Simulation summary

Zr3SeS5 (Pnma) by r2SCAN+rVV10 => formation energy per atom -1.74 eV per atom
CuSiAsS (R3m) by r2SCANh => static ε_r 10.4